First-principles data

| crystal | system | functional | remark | result |
|---|---|---|---|---|
| amorphous In-Zn oxide (In:Zn = 1:2) | Zn atom (bonded to 4 O at 1.96 to 2.05 Å), defect-free, quenched sample 3 | r²SCAN | such values missed their lab check; a learned potential made the glass | quadrupole coupling C_Q of ⁶⁷Zn 11.7 MHz; field-gradient asymmetry η 0.45 |
| amorphous In-Zn oxide (In:Zn = 1:5) | Zn atom (bonded to 4 O at 1.93 to 2.08 Å), defect-free, quenched sample 6 | HSE06 on r2SCAN geometries | such values missed their lab check; a learned potential made the glass | quadrupole coupling C_Q of ⁶⁷Zn 31.3 MHz |
| amorphous In-Ga-Zn-O (In:Ga:Zn = 2:1:3) | Zn atom (bonded to 4 O; 3.82 Å from the defect) at an O vacancy (charge +2; the missing O was bonded to 2 In and 1 Zn; nearest metals Zn at 2.1 Å, In at 2.4 Å, In at 2.8 Å, Zn at 3.1 Å and Zn at 3.1 Å) | HSE06 on r2SCAN geometries | such values missed their lab check; a learned potential made the glass; includes a lasting rearrangement of the glass | quadrupole coupling C_Q of ⁶⁷Zn -16.1 MHz |
| non-crystalline Ga-Zn oxide of metal composition Ga:Zn = 1:1 | Zn atom (bonded to 4 O; 3.95 Å from the defect) at interstitial H (charge +1; as a hydroxyl; nearest metals Zn at 2.4 Å, Zn at 2.4 Å, Zn at 2.6 Å, Ga at 2.7 Å and Zn at 2.7 Å) | r²SCAN | such values missed their lab check; a learned potential made the glass; includes a lasting rearrangement of the glass | quadrupole coupling C_Q of ⁶⁷Zn 24.4 MHz; field-gradient asymmetry η 0.65 |
| non-crystalline Ga-Zn oxide of metal composition Ga:Zn = 1:2 | Zn atom (bonded to 3 O; to 4 O without the defect; 2.96 Å from the defect) at interstitial H (charge -1; as a hydroxyl; nearest metals Ga at 2.4 Å, Zn at 2.5 Å, Zn at 2.5 Å, Zn at 2.7 Å and Zn at 2.7 Å) | r²SCAN | such values missed their lab check; a learned potential made the glass; metals trap two of the electrons, and in HSE06 such forms are almost never as stable as charge +1; includes a lasting rearrangement of the glass | quadrupole coupling C_Q of ⁶⁷Zn 59.2 MHz; field-gradient asymmetry η 0.18 |
| non-crystalline Ga-Zn oxide of metal composition Ga:Zn = 1:5 | Zn atom (bonded to 4 O; 3.20 Å from the defect) at an O vacancy with one H 2.6 Å away (charge -1; as H on metal; the missing O was bonded to 1 Ga and 2 Zn; the metals nearest to the vacant site are Zn at 1.4 Å, Zn at 1.5 Å, Zn at 1.8 Å, Ga at 2.5 Å and Zn at 2.9 Å) | HSE06 on r2SCAN geometries | such values missed their lab check; a learned potential made the glass; it may ionize in a larger cell; metals trap two of the electrons, and in HSE06 such forms are almost never as stable as charge +1 | quadrupole coupling C_Q of ⁶⁷Zn 9.9 MHz |
| amorphous In-Ga-Zn-O (In:Ga:Zn = 1:3:6) | Zn atom (bonded to 4 O and 1 H; to 4 O without the defect; 1.72 Å from the defect) at interstitial H (charge -1; as H on metal; nearest metals Zn at 1.7 Å, Zn at 1.7 Å, Zn at 3.1 Å, Zn at 3.1 Å and Zn at 3.3 Å) | r²SCAN | such values missed their lab check; a learned potential made the glass; usually not the lowest form at this charge | quadrupole coupling C_Q of ⁶⁷Zn 12.3 MHz; field-gradient asymmetry η 0.70 |
| non-crystalline In-Zn oxide of metal composition In:Zn = 2:1 | Zn atom (bonded to 4 O at 1.89 to 2.17 Å), defect-free, quenched sample 7 | r²SCAN | such values missed their lab check; a learned potential made the glass; the sign means little, as η is near 1 | quadrupole coupling C_Q of ⁶⁷Zn 27.6 MHz; field-gradient asymmetry η 0.96 |